DFT results

A Mn substitutional (Mn$_{Ir}$) in iridium was studied in r2SCAN (remark: the same calculation in PBEsol missed its lab check), where its relaxation volume equals -0.9 Å3, its formation energy sensitivity to equibiaxial tensile strain in the (111) plane, ∂E$_{form}$/∂ε equals 31 meV/% and its dE_f/dε (uniaxial stress ∥ [100], tensile ε > 0) equals 9 meV/%. Within DD-r2SCAN, the complex formed by H at an interstitial site and a N dopant on an As site (H$_{i}$–N$_{As}$) in gallium monoarsenide (most stable geometry for each charge state) is found to have a defect relaxation volume for q = 0 of -11.1 Å3, a rate of change of formation energy with (001) in-plane biaxial tensile strain at charge 0 of 59 meV/%, a lowest slope of formation energy vs. tensile strain among defect orientations, uniaxial stress along [110], charge 0 of -18 meV/% and a strain derivative of the defect formation energy for uniaxial stress along [110] (tensile strain positive), charge state 0, maximum over defect orientations of 76 meV/%. In on Ti's site in rock-salt TiC (Fm-3m) was studied in RPBE (remark: not checked against measurements), where its relaxation volume equals 7.9 Å3, its formation energy sensitivity to equibiaxial tensile strain in the (001) plane, ∂E$_{form}$/∂ε equals -178 meV/% and its dE_f/dε (uniaxial stress ∥ [100], tensile ε > 0) equals -71 meV/%. A vacancy on the Hf sublattice (V$_{Hf}$) in hafnon (hafnium(IV) silicate) (most stable geometry for each charge state) was studied in r2SCAN (remark: not checked against measurements), where its defect relaxation volume for q = 0 equals 2.5 Å3, its rate of change of formation energy with (001) in-plane biaxial tensile strain at charge 0 equals 16 meV/% and its dE_f/dε (uniaxial stress ∥ [100], tensile ε > 0, q = 0) equals 8 meV/%.